Calculated properties

wurtzite-derived zinc silicon nitride (+3% uniaxial deformation along [010], cell otherwise fixed) was studied in PBE, where its m_h* (harmonic average over directions) equals 1.121 mₑ, its E_strained − E_unstrained equals 9.346 meV/atom and its axial stress under uniaxial loading (tensile positive) equals 9.375 GPa. SiSn in F-43m was studied in WC, where its ΔH_f equals 0.14 eV per atom.